[r2SCAN+rVV10] InSb3F18 (P-3c1): single-axis rms displacement u_rms (In, 0 K) = 0.038 angstrom, single-axis rms displacement u_rms (Sb, 0 K) = 0.038 angstrom, single-axis rms displacement u_rms (F, 0 K) = 0.068 angstrom
[r2SCAN meta-GGA] SrAu5 (P6/mmm): single-axis rms displacement u_rms (Sr, 0 K) = 0.050 angstrom, single-axis rms displacement u_rms (Au, 0 K) = 0.036 angstrom